First-principles data

hybrid DFT (HSE06) gives the copper gold fluoride Cu2AuF6 (P-1, #2) a calculated band gap of 0.67 eV. hybrid DFT (HSE06) gives TlPb2NpBr8 (P2/m) a calculated band gap of 3.11 eV.